Compound	Space group	System	Theory	Remark	Shortest O–X distance (X in the first shell) [Å]	Maximum distance from O to its first-shell neighbors [Å]
TaVO5	Pm	at 1.5 GPa	DFT-r2SCAN	doubtful	1.661	2.152
TiSiO4	P2	-	DFT-PBEsol	-	1.626	1.813